Simulation summary

[r²SCAN] a-InGaZnO4 (cooling rate 270 K/ps), Zn atom (bonded to 3 O; to 4 O without the defect; 1.75 Å from the defect) at an O vacancy (charge 0; the missing O was bonded to 1 In, 1 Ga and 2 Zn; nearest metals In at 1.6 Å, Zn at 1.8 Å, Ga at 2.3 Å, Zn at 2.8 Å and Ga at 3.4 Å) (remark: not checked against measurements; a learned potential made the glass; with the core hole its sign may differ): Zn 1s binding energy shift in the initial-state approximation, relative to the Zn mean in the pristine film = 0.72 eV, initial-state zinc 1s core-electron binding energy minus that of the same atom without the defect = 0.35 eV